formula  space group  case  theory  remark  top optical phonon [cm⁻¹]
orthorhombic Sr₂IrRuFe₂Si₄  C222, #21  -  GGA-PBEsol  without LO-TO splitting  445
triclinic ordered Si₀.₅Ge₀.₅O₂  P1, #1  at 6 GPa  MACE-MPA-0 (machine-learned potential)  without LO-TO splitting  1086
AuRhO2  R-3m  -  GGA-PBEsol  doubtful: two programs disagree under PBEsol; without LO-TO splitting  636
trigonal Zr₄Pt₂CN  P-3m1, #164  -  HSE06  without LO-TO splitting  512
tetragonal BaCo₂GeP  I4mm, #107  -  MACE-MPA-0 (machine-learned potential)  without LO-TO splitting  360
trigonal ordered HfS₀.₅SeTe₀.₅  P3m1, #156  -  rVV10  without LO-TO splitting  281
monoclinic WV₃Si₃Ge  Pm, #6  -  GGA-PBEsol  without LO-TO splitting  436
cubic intermetallic BaAg₅  F-43m, #216  -  BLYP  without LO-TO splitting  171